D022 VPd3 (I4/mmm) (-1.2% biaxial strain in the (001) plane) was studied in PET-OMat-S (machine-learned potential), where its E_strained − E_unstrained equals 3.246 meV per atom and its average in-plane normal stress (+ tensile, − compressive) equals -3.066 GPa.
As2Te3 (C2/m) (+0.8% uniaxial strain along [100]) was studied in PBEsol+D3, where its E_strained − E_unstrained equals 0.314 meV per atom and its uniaxial normal stress (compression negative) equals 0.406 GPa.
MgZnCl4 (#115) (uniaxially strained by -2% along [110]) was studied in rev-vdW-DF2, where its E_strained − E_unstrained equals 0.370 meV per atom and its uniaxial normal stress (compression negative) equals -0.215 GPa.
Within CHGNet 0.3.0 (machine-learned potential), GeSi5C6 (P3m1) (-1.5% uniaxial strain along [11-20]) is found to have an E_strained − E_unstrained of 1.102 meV per atom and a uniaxial normal stress (compression negative) of -2.499 GPa.
VPbS2 (#194) (-1% isotropic strain within the (11-20) plane) was studied in r2SCAN, where its E_strained − E_unstrained equals 2.611 meV per atom and its average in-plane normal stress (+ tensile, − compressive) equals -2.032 GPa.
Within LDA, tetragonal bismuthyl chloride (#129) (uniaxially strained by +1% along [001]) is found to have an E_strained − E_unstrained of 0.244 meV per atom and a uniaxial normal stress (compression negative) of 0.463 GPa.
Within revTPSS, Al4SbAs3 (#215) (+2.25% isotropic strain within the (001) plane) is found to have an E_strained − E_unstrained of 6.959 meV per atom and an average in-plane normal stress (+ tensile, − compressive) of 2.038 GPa.
Within PET-OMat-S (machine-learned potential), rubidium hexafluoroplatinate(IV) (#164) (shear strain of +2.25% between the [11-20] and [1-100] directions) is found to have an E_strained − E_unstrained of 0.326 meV per atom and a shear stress τ of 0.267 GPa.
antimony sulfobromide (#62) (+2.25% isotropic strain within the (001) plane) was studied in PET-OMAD-S+D3(BJ) (machine-learned potential), where its E_strained − E_unstrained equals 3.901 meV per atom and its average in-plane normal stress (+ tensile, − compressive) equals 1.105 GPa.
CaZrSi2 (#38) (-1% isotropic strain within the (001) plane) was studied in PET-OMat-S (machine-learned potential), where its E_strained − E_unstrained equals 2.571 meV per atom and its average in-plane normal stress (+ tensile, − compressive) equals -2.082 GPa.
Within PET-MAD-S 1.6 (machine-learned potential), galena (lead sulphide) (uniaxially strained by +1.6% along [001]) is found to have an E_strained − E_unstrained of 2.466 meV per atom and a uniaxial normal stress (compression negative) of 1.810 GPa.
HfWO4 (#7) (shear strain of +2.25% between the [001] and [010] directions) was studied in r2SCAN, where its E_strained − E_unstrained equals 2.112 meV per atom and its shear stress τ equals 2.776 GPa.
Within LAK, 4H-SiC (P63mc) (+2% uniaxial strain along [11-20]) is found to have an E_strained − E_unstrained of 6.317 meV per atom and a uniaxial normal stress (compression negative) of 9.684 GPa.
SnSi3Ge4 (#8) (+0.8% isotropic strain within the (001) plane) was studied in GFN1-xTB (tight binding), where its E_strained − E_unstrained equals 1.291 meV per atom and its average in-plane normal stress (+ tensile, − compressive) equals 1.070 GPa.
Within MACE-MPA-0 (machine-learned potential), WMoN2 (#25) (uniaxially strained by -1% along [001]) is found to have an E_strained − E_unstrained of 1.599 meV per atom and a uniaxial normal stress (compression negative) of -5.258 GPa.
NaCuSe (#129) (uniaxially strained by +1% along [110]) was studied in CHGNet 0.3.0 (machine-learned potential), where its E_strained − E_unstrained equals 0.168 meV per atom and its uniaxial normal stress (compression negative) equals 0.286 GPa.